| compound | symmetry | case | functional | remark | quadrupole coupling eQVzz/h of ⁶⁷Zn [MHz] | net spin on the atom (in its Voronoi cell) [electrons] |
|---|---|---|---|---|---|---|
| indium gallium zinc oxide | P2/m, No. 10 | pair made of the O self-interstitial and Al incorporated on the Zn sublattice, Ga and Zn ordered in rows, charge 0, spin 1/2, about C1 symmetry, nucleus: Zn with 5 O at 2.00 to 2.22 Å, 2.38 Å from the atom with the most spin | PBEsol on HSE06 geometries | this charge is never the stable one | -11.0 | 0.020 |